First-principles data

MnWN<sub>2</sub> (Pbcm, No. 57) by r²SCAN shifted to the HSE06 gap → refractive index in the long-wavelength limit 3.56, optical dielectric constant 12.7, optical constant n at 589 nm 4.54, long-wavelength birefringence 0.240, 589 nm birefringence 0.440, direct absorption onset at α = 1 μm⁻¹ 1.88 eV